Within GGA-PBE, NiLaBN(001) [P4/nmm] (7.5 Å thick layer) is found to have an average nearest-neighbor distance ⟨d_NN⟩ of 1.926 angstrom, a z_max − z_min of the slab's atomic positions of 5.076 angstrom and a shortest interatomic contact of 1.444 angstrom.
ordered K₀.₈Na₀.₂Cl(112̄0) [R3̄m] (4.4 Å thick layer) was studied in GGA-PBE, where its average nearest-neighbor distance ⟨d_NN⟩ equals 2.898 angstrom, its z_max − z_min of the slab's atomic positions equals 2.164 angstrom and its shortest interatomic contact equals 2.664 angstrom.
SnBa₂(010) [Pnma] (11.1 Å thick layer) was studied in GGA-PBEsol, where its average nearest-neighbor distance ⟨d_NN⟩ equals 3.423 angstrom, its z_max − z_min of the slab's atomic positions equals 9.186 angstrom and its shortest interatomic contact equals 3.362 angstrom.
Within GGA-PBEsol, CdSe₂O₅(001) [C2/c] (7.8 Å thick layer) is found to have an average nearest-neighbor distance ⟨d_NN⟩ of 1.767 angstrom, a z_max − z_min of the slab's atomic positions of 6.818 angstrom and a shortest interatomic contact of 1.670 angstrom.
Within GGA-PBEsol, PdPtSbBi(112̄0) [P3m1] (6.3 Å thick layer) is found to have an average nearest-neighbor distance ⟨d_NN⟩ of 2.676 angstrom, a z_max − z_min of the slab's atomic positions of 4.413 angstrom and a shortest interatomic contact of 2.604 angstrom.
ZnHg₂S₂Se(112̄0) [P3m1] (4.2 Å thick layer) was studied in GGA-PBE, where its average nearest-neighbor distance ⟨d_NN⟩ equals 2.416 angstrom, its z_max − z_min of the slab's atomic positions equals 2.773 angstrom and its shortest interatomic contact equals 2.268 angstrom.
The (110) surface of Ti2CN [P4/mmm] (6.4 Å film) was studied in GGA-PBE, where its average nearest-neighbor distance ⟨d_NN⟩ equals 2.094 angstrom, its z_max − z_min of the slab's atomic positions equals 4.423 angstrom and its shortest interatomic contact equals 2.025 angstrom.
Within GGA-PBEsol, the (10-10) surface of RuAl2 [P-3m1] (19.8 Å film) is found to have an average nearest-neighbor distance ⟨d_NN⟩ of 2.515 angstrom, a z_max − z_min of the slab's atomic positions of 18.69 angstrom and a shortest interatomic contact of 2.462 angstrom.
The (11-20) surface of GeSi3C3Sn [P3m1] (5.0 Å film) was studied in DFT-LDA, where its average nearest-neighbor distance ⟨d_NN⟩ equals 1.911 angstrom, its z_max − z_min of the slab's atomic positions equals 4.754 angstrom and its shortest interatomic contact equals 1.690 angstrom.
cubic CaF₂(111) (15.7 Å thick layer) was studied in GGA-PBEsol, where its average nearest-neighbor distance ⟨d_NN⟩ equals 2.342 angstrom, its z_max − z_min of the slab's atomic positions equals 14.11 angstrom and its shortest interatomic contact equals 2.333 angstrom.
Within GGA-PBEsol, rock-salt TaC(001) [Fm3̄m] (13.3 Å thick layer) is found to have an average nearest-neighbor distance ⟨d_NN⟩ of 2.167 angstrom, a z_max − z_min of the slab's atomic positions of 11.23 angstrom and a shortest interatomic contact of 2.069 angstrom.
TaN(101̄0) [P6₃/mmc] (5.0 Å thick layer) was studied in GGA-PBEsol, where its average nearest-neighbor distance ⟨d_NN⟩ equals 2.123 angstrom, its z_max − z_min of the slab's atomic positions equals 3.779 angstrom and its shortest interatomic contact equals 2.108 angstrom.
MoWGeSi₃(010) [Amm2] (6.8 Å thick layer) was studied in GGA-PBEsol, where its average nearest-neighbor distance ⟨d_NN⟩ equals 2.542 angstrom, its z_max − z_min of the slab's atomic positions equals 4.958 angstrom and its shortest interatomic contact equals 2.473 angstrom.
Within GGA-PBEsol, CuAl2-type Sn₂Fe(101) (8.1 Å thick layer) (remark: not the ground state) is found to have an average nearest-neighbor distance ⟨d_NN⟩ of 2.573 angstrom, a z_max − z_min of the slab's atomic positions of 6.797 angstrom and a shortest interatomic contact of 2.449 angstrom.
Within GGA-PBE, C11b NbSi₂(100) (6.6 Å thick layer) is found to have an average nearest-neighbor distance ⟨d_NN⟩ of 2.557 angstrom, a z_max − z_min of the slab's atomic positions of 4.717 angstrom and a shortest interatomic contact of 2.526 angstrom.
Within GGA-PBEsol, a sheet of HfSn3Se3S5 is found to have an average nearest-neighbor distance ⟨d_NN⟩ of 2.571 angstrom, a thickness between the outermost atoms of 3.265 angstrom, an a-axis lattice constant of 7.383 angstrom, a b-axis lattice constant of 7.385 angstrom, a mean separation ⟨d⟩ between selenium and its 3 closest neighbors of 2.693 angstrom and a mean separation ⟨d⟩ between sulfur and its 3 closest neighbors of 2.575 angstrom.
LiPS₃(110) [C2/m] (11.3 Å thick layer) was studied in GGA-PBE, where its average nearest-neighbor distance ⟨d_NN⟩ equals 2.127 angstrom, its z_max − z_min of the slab's atomic positions equals 9.715 angstrom and its shortest interatomic contact equals 1.969 angstrom.
HfBaN₂(112̄0) [R3m] (3.6 Å thick layer) was studied in GGA-PBEsol, where its average nearest-neighbor distance ⟨d_NN⟩ equals 2.237 angstrom, its z_max − z_min of the slab's atomic positions equals 1.792 angstrom and its shortest interatomic contact equals 2.079 angstrom.
Within GGA-PBEsol, the (11-20) surface of InAlAsSb [R3m] (4.3 Å film) is found to have an average nearest-neighbor distance ⟨d_NN⟩ of 2.529 angstrom, a z_max − z_min of the slab's atomic positions of 3.151 angstrom and a shortest interatomic contact of 2.411 angstrom.
Within GGA-PBE, MoTaCN(112̄0) [P3m1] (7.3 Å thick layer) is found to have an average nearest-neighbor distance ⟨d_NN⟩ of 2.092 angstrom, a z_max − z_min of the slab's atomic positions of 5.760 angstrom and a shortest interatomic contact of 2.031 angstrom.
A (001) slab of Cu₆Ni (around 8 Å thick, {311} surface in the parent cubic setting, substitutional Ag on the outermost Cu sites) was studied in GGA-PBEsol, where its average nearest-neighbor distance ⟨d_NN⟩ equals 2.494 angstrom, its thickness between the outermost atoms equals 6.900 angstrom and its shortest interatomic distance between a substituted site and the remainder of the film equals 2.595 angstrom.
SnTiO₄(100) [Pmn2₁] (4.6 Å thick layer) was studied in GGA-PBEsol, where its average nearest-neighbor distance ⟨d_NN⟩ equals 1.869 angstrom, its z_max − z_min of the slab's atomic positions equals 3.803 angstrom and its shortest interatomic contact equals 1.776 angstrom.
A two-dimensional structure of CuSe [P4/nmm] (2-layer slab) was studied in PBE+D3(BJ), where its average nearest-neighbor distance ⟨d_NN⟩ equals 2.427 angstrom, its thickness between the outermost atoms equals 8.511 angstrom and its mean interlayer spacing ⟨d⟩ equals 5.338 angstrom.
A sheet of 4H-SnS2 [P63mc] (2 layers) was studied in PBE+D3(BJ), where its average nearest-neighbor distance ⟨d_NN⟩ equals 2.583 angstrom, its thickness between the outermost atoms equals 8.827 angstrom and its mean interlayer spacing ⟨d⟩ equals 5.862 angstrom.